DFT results

## KNaTlPO4 (space group I-4, tetragonal)
hybrid DFT (HSE06) results
average volume per atom: 16.3 Å³ per atom

## Ni3Sn (space group P63/mmc), (10-10) surface, 9.1 Å film
hybrid DFT (HSE06) results
remark: doubtful: it includes the strain energy of another functional's geometry
surface energy per unit area: 1.53 J m-2

## LaCu2Sb2 (space group Cmme, orthorhombic), P(Sb) center (5-fold site), 1 out of 12
DFT (r2SCAN) results
electronic density of states near the Fermi level (within about 0.4 eV): 0.273 states/eV per atom

## Ba2HfZrSn4O14 (space group C2, monoclinic)
SG4 results
electron band mass: 0.41 m_e

## Rh2PdPtO4 (space group P2/m, monoclinic)
DFT-PBEsol results
electronic density of states near the Fermi level (within about 0.4 eV): 0.240 states/eV per atom
enthalpy of mixing ΔH_mix from the R-3m end members RhPdO2 and RhPtO2: 1.045 meV atom⁻¹

## YAl (space group Pm-3m)
hybrid DFT (HSE06) results
remark: doubtful
electronic density of states near the Fermi level (within about 0.4 eV): 0.293 states/eV per atom

## Mg2Ga3AlO8 (space group C2/m, monoclinic), Vac(Mg) (q = 0) center, 28-atom supercell, elemental reference states
optB88-vdW results
remark: doubtful: it includes the strain energy of another functional's geometry
ΔE_f: 9.09 eV

## MgBeZnTe3 (space group P3m1, trigonal)
DFT-PBEsol results
softest optical mode frequency at q = 0 (negative if unstable): 34.51 cm⁻¹

## Cs2Li3I5(010) surface (space group C2/m, monoclinic), 9.3 Å slab
DFT-PBEsol results
calculated minimum direct band gap: 3.848 eV

## Zr2VS4Te2, Bi(Te) center (next to 2 V and 1 Zr) in a sheet, 1 out of 6
rMS-RPBEl results
remark: doubtful
E_vac − E_F: 5.31 eV

## Li4SrAs2 (space group R-3m, rhombohedral), S(As) center, 1 out of 14
DFT (r2SCAN) results
substitutional energy: -0.51 eV

## HfVSnS6 (space group Cm), sheet, 1 layer
rVV10 results
maximum atom-resolved spin moment: 0.967 μ_B

## In3Ga2Al2As7 (space group P1, triclinic), As(Al) (q = 0) center (site 1 of 2), 28-site supercell
TPSSh results
calculated largest energy gap near the Fermi level: 0.312 eV
calculated energy of the lowest unoccupied state relative to the highest occupied state: 0.312 eV

## PtAg2 (space group P-3m1, trigonal)
HISS results
electronic density of states near the Fermi level (within about 0.2 eV): 0.280 states/eV per atom
average Fermi velocity: 11.37 10⁵ m/s

## TiMo2Ga2 (space group P4/mbm, tetragonal)
MACE-MPA-0 (machine-learned potential) results
average volume per atom: 15.4 Å³ per atom

## GdTlSe2 (space group R-3m, rhombohedral)
PBEsol+U results
maximum atom-resolved spin moment: 6.877 μ_B

## Ag2Sn2SiGe3Te8 (space group C2/m)
DFT-PBEsol results
formation energy: -0.09 eV atom⁻¹

## CaLa2SnN (space group P2/m, monoclinic), Mn(Sn) center, 1 out of 6
hybrid DFT (HSE06) results
electronic density of states near the Fermi level (within about 0.4 eV): 0.323 states/eV per atom
spin polarisation of the electronic states near the Fermi level: -10.97 %
total spin moment m_s of the cell: 4.417 μ_B
maximum atom-resolved spin moment: 5.004 μ_B

## CsCdZn3As3 (space group Pmm2, orthorhombic), Vac(Zn) (q = 0) center (site 3 of 3), 32-atom supercell, elemental reference states
TM results
remark: doubtful: it includes the strain energy of another functional's geometry
ΔE_f: 1.23 eV

## Sc4PdZnAl2 (space group R-3m, rhombohedral), Sc(Zn) (q = 0) center, 32-site supercell
r2SCAN-L results
electronic density of states near the Fermi level (within about 0.4 eV): 0.812 states/eV per atom

## BeCdO2 (space group I-42d), N substituting for O, 5% N
hybrid DFT (HSE06) results
calculated largest energy gap near the Fermi level: 2.015 eV
calculated energy of the lowest unoccupied state relative to the highest occupied state: 2.015 eV
total spin moment m_s of the cell: 1 μ_B
maximum atom-resolved spin moment: 0.554 μ_B

## Sr3Zn8Ga3 (space group P-1), neutral Sr vacancy (next to 4 Ga and 12 Zn), 28-atom cell
MGGAC results
electronic density of states near the Fermi level (within about 0.4 eV): 0.340 states/eV per atom

## HfPt8 (space group I4/mmm, tetragonal)
DFT-PBEsol results
average volume per atom: 15.4 Å³ per atom

## Pt3Cu2Al10 (space group C2/m), neutral Al vacancy (site 2 of 5), 45-atom cell
hybrid DFT (HSE06) results
remark: doubtful: the k-mesh, or the interpolation on it, may be too coarse
electronic density of states near the Fermi level (within about 0.4 eV): 0.315 states/eV per atom

## Ca2Ir3PtSi4 (space group C222), Al substituting for Si (site 2 of 3), 1 in 12
hybrid DFT (HSE06) results
electronic density of states near the Fermi level (within about 0.4 eV): 0.353 states/eV per atom

## Ga7PAs5Sb (space group Cm, monoclinic), Ga(As) (q = 0) center (site 3 of 5), 42-site supercell
hybrid DFT (HSE06) results
calculated largest energy gap near the Fermi level: 0.887 eV
calculated energy of the lowest unoccupied state relative to the highest occupied state: 0.000 eV

## CsLi2BiBr6(11-20) surface (space group R-3, rhombohedral), 3.5 Å slab
r2SCAN+rVV10 results
ionization potential (IP): 6.75 eV

## Pd3PtCd2 (space group P4/mmm)
DFT (r2SCAN) results
average volume per atom: 16.2 Å³ per atom

## Nb2Ru (space group I4/mmm, tetragonal)
PBEsol+DMFT results
long-time d-shell moment in the paramagnet (maximum over sites): 0.113 μ_B
max. d-shell μ_inst: 1.728 μ_B
quasiparticle mass enhancement: 1.149

## BaGdCl5 (space group C2/c, monoclinic), Vac(Cl) (q = 0) center (site 1 of 3), 28-site supercell
HISS results
calculated largest energy gap near the Fermi level: 5.464 eV
calculated energy of the lowest unoccupied state relative to the highest occupied state: 0.246 eV
total spin moment m_s of the cell: 29 μ_B
maximum atom-resolved spin moment: 7.145 μ_B

## AuCu4Sn (space group F-43m, cubic), Ga(Sn) center, 1 out of 4
DFT (r2SCAN) results
electronic density of states near the Fermi level (within about 0.4 eV): 0.358 states/eV per atom

## K2NiO2, thin (110)-oriented layer, ca. 11 Å thick, outermost nickel exchanged for cobalt
N12-SX results
calculated energy gap: 3.34 eV